Crystal, System, Method, Remark, Result
an O vacancy near the interface of amorphous Hf0.5Zr0.5O2 on amorphous SiO2, "1.9 Å into the amorphous Hf0.5Zr0.5O2 from interface 1, total charge +1, reaction: H in the O vacancy → the vacancy + H on a nearby anion", DFT-HSE06, one path at one site in one model; not checked against measurements, "Ea,fwd 2.82 eV"
N dangling bond with three Ga back bonds close to the interface of Al2SiO5 on (0001) GaN, "1.0 Å into the GaN from interface 2, the N face, (000-1), of GaN against Al2SiO5, total charge 0, reaction: N-H + H′2 → N-H′ + HH′", DFT-r2SCAN, one path at one site in one model; not checked against measurements, "Ea,fwd 2.15 eV; reverse barrier 2.15 eV; energy of reaction (final minus initial state) 0.00 eV"
N vacancy close to the Si3N4/Al0.25Ga0.75N interface for the two polar orientations of Al0.25Ga0.75N, "3.4 Å into the amorphous Si3N4 from interface 1, the metal face, (0001), of Al0.25Ga0.75N against Si3N4, total charge +1, reaction: the N vacancy + H2 → 2 H on its cations", DFT-HSE06, one path at one site in one model; not checked against measurements, "Ea,fwd 0.78 eV; reverse barrier 1.70 eV; energy of reaction (final minus initial state) -0.92 eV"
a regular Si-O bond near the interface of monoclinic HfO2(001) on amorphous SiO2, "0.6 Å into the amorphous SiO2 from interface 1, total charge 0, reaction: Si-O + NH3 → Si-NH2 + H-O", r2SCAN+rVV10, "one path at one site in one model; the bonds that change differ from those named; more than one step, with one saddle converged; not checked against measurements", "Ea,fwd 1.56 eV; reverse barrier 1.23 eV"
Ge dangling bond back-bonded to three Ge atoms near the Al2O3/Ge(001) interface, "0.6 Å into the Ge from interface 2, the lower (001) face of Ge against Al2O3, total charge 0, reaction: among the atoms of Ge• + HCl, a step that breaks O-Al, Al-Cl, O-H and Al-Cl and forms Ge-Cl, Ge-H and Al-O", DFT-r2SCAN, "one path at one site in one model; a more direct path may be much lower; more than one step, with one saddle converged; not checked against measurements", "Ea,fwd 2.81 eV; reverse barrier 0.79 eV"
a Ga dangling bond (backed by two As and one O) near the interface of Al2O3 on cation-terminated In0.5Ga0.5As(001), "0.5 Å into the In0.5Ga0.5As from interface 2, the lower cation-terminated (001) face of In0.5Ga0.5As against Al2O3, total charge -1, reaction: Ga-H + H in a bond of the channel → bare Ga + H2", DFT-HSE06, one path at one site in one model; the bonds that change differ from those named; not checked against measurements, "Ea,fwd 0.83 eV; reverse barrier 0.69 eV; energy of reaction (final minus initial state) 0.14 eV"
"near-interface Al-O bond (regular, non-defective) in the Al2O3/GaN(0001) stack", "1.1 Å into the amorphous Al2O3 from interface 2, the N face, (000-1), of GaN against Al2O3, total charge 0, reaction: among the atoms of Al-O + HF, a step that breaks Al-O and O-H and forms Al-O and O-H", DFT-r2SCAN, "one path at one site in one model; a more direct path may be much lower; more than one step, with one saddle converged; not checked against measurements", "Ea,fwd 2.38 eV; reverse barrier 1.99 eV"
O vacancy close to the Si(001)/SiO2 interface, "5.9 Å into the amorphous SiO2 from interface 1, total charge +1, reaction: Si-H-Si → Si-Si + H on a nearby anion", DFT-HSE06, one path at one site in one model; not checked against measurements, "Ea,fwd 2.19 eV; reverse barrier 1.80 eV; energy of reaction (final minus initial state) 0.38 eV"
O vacancy near the o-Hf0.5Zr0.5O2(100)/a-Al2O3 interface, "0.8 Å into the orthorhombic Hf0.5Zr0.5O2 from interface 1, total charge 0, reaction: the O vacancy + H2 → 2 H on its cations", r2SCAN+rVV10, "one path at one site in one model; the bonds that change differ from those named; the start was held apart, and is no minimum; a carrier stays in the bands, so the reacting atoms have another charge; not checked against measurements", "Ea,fwd 0.46 eV; energy of reaction (final minus initial state) -0.10 eV"
Si_2O≡Si dangling bond near the Si(001)/HfSiO4 interface, "0.6 Å into the Si from interface 2, the lower (001) face of Si against HfSiO4, total charge 0, reaction: Si-H + HF → Si-F + H2", r2SCAN+rVV10, "one path at one site in one model; an end point may not be fully relaxed; more than one step, with one saddle converged; HSE06 and r2SCAN have different tops; not checked against measurements", "Ea,fwd 1.41 eV; reverse barrier 2.19 eV"
an O vacancy near the interface of SiO2 on the polar faces of Al0.25Ga0.75N, "3.0 Å into the amorphous SiO2 from interface 1, the metal face, (0001), of Al0.25Ga0.75N against SiO2, total charge 0, reaction: Si-Si + a free H atom → Si• + H-Si, or a bridge of H", LC-ωPBE, one path at one site in one model; not checked against measurements, "Ea,fwd 0.23 eV; reverse barrier 0.80 eV; energy of reaction (final minus initial state) -0.57 eV"
regular O site near the amorphous Al2O3/SnO(001) interface, "6.1 Å into the amorphous Al2O3 from interface 2, total charge +1, reaction: O-H → H on another O, sought towards the channel's middle", HISS, one path at one site in one model; not checked against measurements, "Ea,fwd 0.22 eV; reverse barrier 0.99 eV; energy of reaction (final minus initial state) -0.77 eV"
Si2=N• dangling bond near the Si3N4/polar GaN interfaces, "2.7 Å into the amorphous Si3N4 from interface 1, the Ga face, (0001), of GaN against Si3N4, total charge 0, reaction: N-H + H′2 → N-H′ + HH′", DFT-r2SCAN, "one path at one site in one model; only one step of a longer route, starting from an intermediate; not checked against measurements", "Ea,fwd 1.27 eV; energy of reaction (final minus initial state) 0.00 eV"
an O vacancy near the interface of amorphous SiO2 on monolayer MoS2, "3.2 Å into the amorphous SiO2 from interface 1, total charge 0, reaction: Si-Si + H2 → Si-H + H-Si", HISS, one path at one site in one model; may include a change elsewhere in the stack; not checked against measurements, "Ea,fwd 2.43 eV; reverse barrier 3.31 eV; energy of reaction (final minus initial state) -0.88 eV"
oxygen vacancy (V_O) in the vicinity of the β-Ga2O3(-201)/amorphous SiO2 interface, "0.4 Å into the amorphous SiO2 from interface 1, total charge 0, reaction: the O vacancy + H2 → 2 H on its cations", r2SCAN+rVV10, one path at one site in one model; not checked against measurements, "Ea,fwd 0.44 eV; reverse barrier 2.94 eV; energy of reaction (final minus initial state) -2.50 eV"
regular Si–N bond in the interfacial region of Si4O5N2 on Si(001), "0.9 Å into the Si from interface 1, total charge 0, reaction: Si-N + H2 → Si-H + H-N", DFT-r2SCAN, one path at one site in one model; not checked against measurements, "Ea,fwd 1.45 eV; reverse barrier 2.17 eV; energy of reaction (final minus initial state) -0.72 eV"
germanium dangling bond with two O back-bonds and one Ge back-bond near the GeO2/Ge(001) interface (model no. 2), "1.1 Å into the amorphous GeO2 from interface 1, total charge 0, reaction: Ge• + NH3 → Ge-NH2 + H", DFT-HSE06, "one path at one site in one model; the bonds that change differ from those named; the released atom ends up bonded, not free; a carrier stays in the bands, so the reacting atoms have another charge; not checked against measurements", "Ea,fwd 1.54 eV; reverse barrier 1.05 eV; energy of reaction (final minus initial state) 0.49 eV"
a Ga dangling bond (backed by three N) near the interface of HfO2 on GaN(0001), "0.7 Å into the GaN from interface 1, the Ga face, (0001), of GaN against HfO2, total charge 0, reaction: Ga-H + HF → Ga-F + H2", DFT-HSE06, one path at one site in one model; not checked against measurements, "Ea,fwd 0.59 eV; reverse barrier 1.06 eV; energy of reaction (final minus initial state) -0.47 eV"
C_2O≡Si• near the interface of SiO2 on 3C-SiC(001), "0.7 Å into the 3C-SiC from interface 1, total charge 0, reaction: Si• + H2 → Si-H + H", LC-ωPBE, one path at one site in one model; the same calculation in HSE06 missed its lab check, "Ea,fwd 0.69 eV; reverse barrier 0.14 eV; energy of reaction (final minus initial state) 0.56 eV"
Si dangling bond (Si₂O back-bonds) near the interface of SiO2 with Si0.75Ge0.25(001) strained to the Si lattice, "0.7 Å into the Si0.75Ge0.25 from interface 2, total charge 0, reaction: Si-F → bare Si + F in a nearby bond", DFT-r2SCAN, one path at one site in one model; a lower spin state wasn't relaxed; not checked against measurements, "Ea,fwd 2.75 eV; reverse barrier 0.66 eV"
oxygen vacancy near the Al2O3/Al0.25Ga0.75N(0001) interface, "4.7 Å into the amorphous Al2O3 from interface 2, the N face, (000-1), of Al0.25Ga0.75N against Al2O3, total charge +1, reaction: H in the O vacancy → the vacancy + H on a nearby anion", DFT-r2SCAN, one path at one site in one model; not checked against measurements, "Ea,fwd 3.18 eV; reverse barrier 0.26 eV; energy of reaction (final minus initial state) 2.92 eV"
Si_2O≡Si dangling bond near the Si(001)/Al2O3 interface, "0.6 Å into the Si from interface 1, the upper (001) face of Si against Al2O3, total charge -1, reaction: Si-H → H in one of that atom's back bonds", DFT-r2SCAN, "one path at one site in one model; a carrier stays in the bands, so the reacting atoms have another charge; the same calculation in HSE06 missed its lab check", "Ea,fwd 1.98 eV; reverse barrier 0.06 eV; energy of reaction (final minus initial state) 1.92 eV"
Ge dangling bond back-bonded to three Ge atoms near the HfO2/Ge(001) interface, "0.6 Å into the Ge from interface 1, the upper (001) face of Ge against HfO2, total charge 0, reaction: Ge-H → H in one of that atom's back bonds", HISS, one path at one site in one model; the bonds that change differ from those named; the reactants have a lower arrangement; not checked against measurements, "Ea,fwd 0.54 eV; energy of reaction (final minus initial state) 0.33 eV"
an O vacancy near the interface of SiO2 on the polar faces of GaN, "1.1 Å into the amorphous SiO2 from interface 2, the N face, (000-1), of GaN against SiO2, total charge 0, reaction: Si-Si + H2O → Si-OH + H-Si", HISS, one path at one site in one model; the bonds that change differ from those named; not checked against measurements, "Ea,fwd 2.28 eV; reverse barrier 2.01 eV; energy of reaction (final minus initial state) 0.26 eV"